r2SCAN run on Sr2STe [P4/mmm] finished: volume per atom = 33.0 A^3/atom
r2SCAN+rVV10 run on Mg3RuNi2In3 intermetallic [P-62m] finished: volume per atom = 16.9 A^3/atom
mBEEF run on rhombohedral double perovskite La2MnNiO6 finished: maximum site-projected spin moment = 2.938 Bohr magnetons; vs experiment: La2MnNiO6 (double perovskite): ordered moment 3 μB (ceramic, for Mn, neutron diffraction)
LDA (VWN) run on CaLiBi intermetallic [I4/mmm] finished: average DOS within approximately ±0.2 eV of the Fermi level = 0.276 states/eV per atom